Computed values

[GFN1-xTB (tight binding)] trigonal Si4Ge2CSn (space group P3m1, #156), ordering with P3m1 symmetry, 27% of pairs unlike: density of states within about 0.4 eV of the Fermi level = 0.211 states/eV per atom, energy relative to the P3m1 order with 31% unlike pairs = -42.29 meV/atom
[r2SCAN+rVV10] orthorhombic ordered Sn0.5Ge0.5O (space group Pnma, #62): calculated smallest direct gap = 2.654 eV